* a-InGaZnO$_4$ (low density, 5.53 g/cc), O atom (bonded to 3 In and 1 Ga; 3.63 Å from the defect) at an O vacancy (charge +2; the missing O was bonded to 3 In and 1 Ga; nearest metals Ga at 2.1 Å, In at 2.3 Å, In at 2.6 Å, In at 2.6 Å and Ga at 3.3 Å): r2SCAN (remark: such values missed their lab check; a learned potential made the glass; includes a lasting rearrangement of the glass) ¹⁷O quadrupolar coupling constant C_Q 1.60 MHz, quadrupole asymmetry parameter η 0.70
* amorphous SiO2 with 4.1 OH per nm², reaction O-[C6H12BO2]* + MoO2Cl2 → O-MoOCl2(O[C6H12BO2])* at a full inhibitor layer of pinacolborane (bound by HBpin + H* → BC6H12O2* + H2; 2.8 per nm²), less one molecule per cell,, 1.45 nm² cell, gas at 10 Pa: transition-state theory on HSE06-D3(BJ)//r²SCAN+rVV10 (remark: not checked against measurements; one patch of a glass that a learned potential made; the slab has a lower form; with estimated vibrations) log10 of the rate constant from the adsorbed state in s⁻¹ at 400 °C -0.4